formula; space group; system; theory; remark; ΔEf [eV]
Zr2SnPtSe8; P3m1; neutral Pt-on-Zr antisite (site 1 of 2), 36-atom cell, from the pure elements; r2SCAN+D3(BJ); -; 4.27
AlCa5Ga2; No. 69; neutral Ca vacancy (14-fold site), 32-atom cell, chemical potentials of the pure elements; PBEsol; -; 1.63
Ga3La; No. 194; neutral La vacancy, in the gallium-rich limit, using a cell of 24 atoms; SCAN; doubtful: it includes the strain energy of another functional's geometry; 1.81
InMgPd14; No. 123; neutral H interstitial, 32-atom cell, chemical potentials of the pure elements; HSE06; doubtful: it includes the strain energy of another functional's geometry; -0.32
Hf3Te; No. 1; neutral Hf on the Te site, in the hafnium-rich limit, using a cell of 32 atoms; PBEsol; -; 0.71
La3PSe2; Immm; neutral P vacancy, 30-atom cell, from the pure elements; PBEsol; -; 3.97
ordered In1.5Ga1.5Se4; No. 166; neutral Ga on the Se site (next to 1 Ga and 3 In), 28-atom cell, chemical potentials of the pure elements; MACE-MPA-0 (machine-learned potential); -; 1.50
NbSnY; No. 129; neutral Y interstitial, 24-atom cell, chemical potentials of the pure elements; optB88-vdW; doubtful: it includes the strain energy of another functional's geometry; 3.63
AsBr2IZn3; No. 6; neutral I on the Br site (2-fold site), 28-atom cell, chemical potentials of the pure elements; SevenNet-l3i5 (machine-learned potential); -; 0.42
HfMoSi4; No. 123; neutral Si vacancy (14-fold site), 24-atom cell, chemical potentials of the pure elements; HSE06; doubtful: it includes the strain energy of another functional's geometry; 2.87
K4Ta3NbO12; Im-3m; neutral K vacancy, 40-atom cell, from the pure elements; r2SCAN+rVV10; -; 5.16
Ba3YHf2O9; P-3m1; neutral Ba vacancy (site 2 of 2), 30-atom cell, from the pure elements; r2SCAN; -; 9.92